First-principles data

Experiment gives TiO2 (rutile, P42/mnm) a density of 4.2 g/cm³ (specific gravity). Experiment gives TiO2 (tetragonal) a cohesive energy of 1905 kJ/mol (atomization energy at 0 K). r2SCAN meta-GGA gives TiO2 in C2/m a density of 3.42 g/cm^3, a decomposition energy (negative if stable) of 52 meV/atom and an E_coh of 6.73 eV atom⁻¹.
r2SCAN meta-GGA predicts that Li2Ba4SrGa2P4H2S2 in Imm2, no. 44 has a density of 4.37 g/cm^3, a decomposition energy (negative if stable) of 54 meV/atom and an E_coh of 3.73 eV atom⁻¹.
r2SCAN meta-GGA gives Cs3Bi2V3O12 in P63 a density of 4.85 g/cm^3, a decomposition energy (negative if stable) of 39 meV/atom and an E_coh of 4.95 eV atom⁻¹.
r2SCAN+U gives Sr6PbFe4O10Br4Cl2 in P-4m2, no. 115 a density of 4.71 g/cm^3 and a decomposition energy (negative if stable) of 33 meV/atom.
r2SCAN+U gives K4CaCu2O4 in P41212 a density of 3.08 g/cm^3 and a decomposition energy (negative if stable) of 95 meV/atom.
r2SCAN meta-GGA gives Sc5Zr4TiCo5Ni5As10 in R3m a density of 6.80 g/cm^3, a decomposition energy (negative if stable) of 65 meV/atom and an E_coh of 5.05 eV atom⁻¹.
r2SCAN meta-GGA gives elpasolite K2NaFeF6 a density of 3.16 g/cm^3, a decomposition energy (negative if stable) of -35 meV/atom and an E_coh of 4.23 eV atom⁻¹.
r2SCAN meta-GGA predicts that the cadmium scandium oxide CdSc2O4 in Pnma, no. 62 has a density of 5.42 g/cm^3, a decomposition energy (negative if stable) of 58 meV/atom and an E_coh of 5.97 eV atom⁻¹.